DFT results

| formula | system | functional | remark | result |
|---|---|---|---|---|
| H_i in a-InGaZnO4 | model 4 (168 atoms/cell) | r2SCAN + transition-state theory | a learned potential made the glass; the activation energy is too high, to judge by measurements | log10 of the defect's diffusivity in cm²/s (charge +1, at 100 °C) -18.7; log10 of the defect's diffusivity in cm²/s (charge +1, at 200 °C) -14.8; log10 of the defect's diffusivity in cm²/s (charge +1, at 300 °C) -12.2; log10 of the defect's diffusivity in cm²/s (charge +1, at 400 °C) -10.4 |
| clean (110)-oriented RuAl surface | surface Ru atom (bonded to H, 6 Al and 4 Ru, and to As of the adsorbate; 0.1 Å above the adsorbate-free surface's top heavy atom; one of 2 alike) beside reacted AsH3 (split into AsH (on Al and Ru) and 2 × H (on Ru)), θ = 1.00 nm⁻² | r2SCAN on r2SCAN+rVV10 geometries | other products may be lower | Bader charge of Ru (ground state) -1.46 e; Bader charge of Ru (with the core hole, counting its charge) -1.37 e |
| elementary step HI(ads) + Br(ads) → HBr(ads) + I(ads) on W(110) | - | rev-vdW-DF2 | - | I-H distance in the transition state (breaking bond) 1.95 Å; H-Br distance in the transition state (forming bond) 1.77 Å; magnitude of the transition state's imaginary frequency (rigid slab) 73 cm-1; net Bader charge on the adsorbate in the transition state -0.50 e; zero-point correction to the forward barrier -0.05 eV |
| polar orthorhombic (Pca21) Hf0.25Zr0.75O2 | stress-free, one quasi-random Zr24Hf8O64 cell | HSE06 | not checked against measurements | Hill bulk modulus 213 GPa; Hill shear modulus 112 GPa |